DFT results

Within r2SCAN, monoclinic SrYO4 [No. 12] is found to have a volume of 14.6 Å3/atom.
Within HSE06, cubic Zn3PbSe4 [No. 221] is found to have a volume of 21.7 Å3/atom.